Computed values

crystal & symmetry & method & result \\
\hline
Ni$_{5}$Zn$_{2}$Sb (nickel zinc antimonide) & I4/mmm & DFT (r2SCAN) & magnitude of e²qQ/h at the Sb site 15.9 MHz; maximum antimony nuclear quadrupole resonance (NQR) frequency 4.77 MHz \\
LiRu2(P2O7)2 & P-1 & DFT (r2SCAN) & Ru 4d PDOS per atom integrated over occupied states 6.0; occupied Ru 4d band centre relative to E$_{F}$ -3.22 eV; P 3p PDOS per atom integrated over occupied states 1.0; occupied P 3p band centre relative to E$_{F}$ -7.37 eV; O 2p PDOS per atom integrated over occupied states 4.8; occupied O 2p band centre relative to E$_{F}$ -5.20 eV \\
C$_{10}$H$_{21}$Cl$_{2}$N$_{3}$OPt & P-1 & r²SCAN+rVV10 & electron effective mass m* 7.80 m0 \\
CuInPuS$_{3}$ (copper indium plutonium sulfide) & Cmcm & DFT (r2SCAN) & formation energy from the elements -1.12 eV per atom \\